Simulation summary

Q: What does DFT-HSE06 give for a Pb-for-Sb substitution in GeHf₂Sb (No. 160) (1 out of 13)?
A: The energy of substitution is 1.73 eV.

Task: estimate the DFT-r2SCAN result for Ag2Zn3Ga2 (C2/m).
Answer: unit-cell parameter a 8.597 angstrom, cell parameter along the b axis 3.802 angstrom, unit-cell parameter c 6.914 angstrom, D_calc 8.107 g/cm³, avg. NN distance rNN 2.664 angstrom and conventional unit cell angle β 91.84 °

Task: estimate the DFT-r2SCAN result for a two-dimensional structure of BrHHfSe (remark: doubtful).
Answer: E_vac − E_CBM 3.88 eV

Q: What does DFT-HSE06 give for C₂FeSc (No. 129)?
A: The density of electronic states g(E) within roughly 0.4 eV on either side of the Fermi level is 0.254 states/eV per atom, the electron spin polarization in an energy window around EF is -9.02 % and the largest atomic spin magnetic moment is 1.999 μ_B.

Task: estimate the DFT-HSE06 result for Na substituting for Mg in MgPd3O6 (Cmmm) (1 in 4) (remark: doubtful: it includes the strain energy of another functional's geometry).
Answer: energy of substitution 3.92 eV

Q: What does PBEsol+DMFT give for a N-for-C substitution in CLa₂MgMn (No. 123) (1 out of 6)?
A: The largest long-lived d-shell local moment in the paramagnetic state is 3.169 μ_B and the largest unscreened (instantaneous) d-shell local moment is 3.430 μ_B.

Q: What does rVV10 give for Al₂S₂Se (No. 12)?
A: The theoretical minimum direct energy gap is 2.250 eV.

Task: estimate the BEEF-vdW result for a Pb-for-Ta substitution in NbTaW₄ (No. 164) (1 out of 6).
Answer: energy of substitution 3.41 eV